First-principles data

BEEF-vdW gives nickel indium antimonide (Ni<sub>9</sub>InSb<sub>2</sub>) (No. 164) a formation energy of -0.14 eV per atom.
DFT (r2SCAN) gives TaRu<sub>2</sub> intermetallic (No. 187) a volume of 15.0 Å³ per atom.
WC gives magnesium titanium fluoride (MgTiF<sub>6</sub>) (No. 12) a volume of 13.8 Å³ per atom.
r²SCAN+rVV10 gives In<sub>3</sub>P<sub>2</sub>Sb (No. 119) (at a pressure of 3 GPa) a volume of 27.1 Å³ per atom.
TASK gives GaSbTa2O8 (P2) (remark: doubtful) an electron effective mass of 2.51 electron masses.
DD-RSH-CAM predicts that KRbAg<sub>2</sub>ZrTe<sub>4</sub> (No. 3) has a computed smallest direct gap of 2.599 eV.
DD-PBE0 gives ScInAlN3 (P3m1) a computed smallest direct gap of 3.144 eV.
hybrid DFT (HSE06) gives VCr<sub>2</sub> intermetallic (No. 227) (remark: without LO-TO splitting) a highest zone-center phonon of 476 cm⁻¹.